First-principles data

Task: estimate the r²SCAN+rVV10 result for RbK2In3I6 in C2/m.
Answer: average volume of rubidium atoms by Bader partitioning 29.8 Å3, average volume of potassium atoms by Bader partitioning 23.0 Å3, average volume of indium atoms by Bader partitioning 33.4 Å3 and average volume of iodine atoms by Bader partitioning 57.1 Å3